First-principles data

Crystal & Symmetry & Case & Theory & Volume [Å^3/atom] \\
\hline
cubic Cr$_{6}$InSi & Pm-3, No. 200 & -2% equibiaxial strain in (001) & PET-OMat-S (machine-learned potential) & 12.4 \\
triclinic HfTi$_{3}$CN$_{2}$ & P1, No. 1 & - & GFN1-xTB (tight binding) & 11.1 \\